Computed values

| Crystal | Case | Functional | Pair binding energy (energy released on pairing) for Fermi level at the host's own trapped hole's level [eV] | Pair binding energy (energy released on pairing) for Fermi level in the middle of the gap [eV] | Pair binding energy (energy released on pairing) for neutral defects [eV] |
|---|---|---|---|---|---|
| monoclinic hafnium oxide | Sn_Hf-Sn_Hf associate | HSE | 0.02 | 0.04 | 0.04 |